Y2RuTe [R-3m]
functional: DFT-r2SCAN
volume: 26.2 Å³ per atom

Sn3Be3Se4Te2 [P3m1]
functional: DFT-HSE06
calculated band gap: 0.35 eV